Simulation summary

DFT (r2SCAN) gives a (11-20) slab of SrPdF6 (R-3m, No. 166) (thickness t = 7.3 Å) a calculated minimum vertical band gap of 2.590 eV.
DFT (PBEsol) gives the (10-10) surface of Mn5Si (P-62m) (3.7 Å film) (remark: doubtful) a magnetic moment of 0.07 Bohr magnetons per atom.
hybrid DFT (HSE06) gives a thin (100)-oriented layer of Ni2Si (~8 Å thick, outermost Ni replaced by Co) a density of states N(E) averaged over approximately EF ± 0.2 eV of 0.166 states/eV per atom, a spin polarization near the Fermi level of 38.79 % and a maximum atom-resolved spin moment of 1.723 μ_B.
DFT-LDA gives Cu_{Pt} (site 1 of 4) in RuRh4Pt7 (P-3m1, No. 164) (x_Cu = 3.57%) a density of states N(E) averaged over approximately EF ± 0.4 eV of 1.499 states/eV per atom.
DFT-LDA predicts that ordered Nb0.5Ta0.5W (Immm, No. 71) has a density of states N(E) averaged over approximately EF ± 0.4 eV of 0.750 states/eV per atom.
DFT (PBEsol) gives neutral Co_{Ti} in TiCo4Al5 (P4/mmm, No. 123) (calculated in a cell of 40 atoms) an average nearest-neighbor outward relaxation at the defect site of -0.040 angstrom and a largest displacement of a host atom of 0.063 angstrom.
DFT (PBEsol) predicts that ZnAlAsSe (R3m) has a CBM effective mass of 0.11 mₑ.
hybrid DFT (HSE06) predicts that a (10-10) slab of TaNiGa (P-62m, No. 189) (thickness t = 5.4 Å) has a density of states N(E) averaged over approximately EF ± 0.2 eV of 0.706 states/eV per atom.
BEEF-vdW gives the (001) surface of MgScGa (Pnma) (8.3 Å film) (remark: doubtful: it includes the strain energy of another functional's geometry) a surface energy γ of 1.25 J/m2.
LMBJ predicts that ordered Mg0.5Hg0.5Te0.75Se0.25 (Pm, No. 6) has a CBM effective mass of 0.16 mₑ.
DFT (PBEsol) gives a (100) slab of TaPt2Pd (Pmmn, No. 59) (thickness t = 13.6 Å) a density of states N(E) averaged over approximately EF ± 0.2 eV of 0.443 states/eV per atom.
DFT (PBEsol) gives Au_{Sb} in famatinite Cu3SbS4 (I-42m, No. 121) (site fraction 1/4) a density of states N(E) averaged over approximately EF ± 0.4 eV of 0.421 states/eV per atom.